Calculated properties

CdMgGe2As4 (P1, triclinic) by HSE06 hybrid DFT (remark: doubtful: it includes the strain energy of another functional's geometry) -> formation energy -0.26 eV per atom
SrO2 (I4/mmm, tetragonal), +1% [100] uniaxial strain by OFR2 -> computed VBM–CBM gap 2.82 eV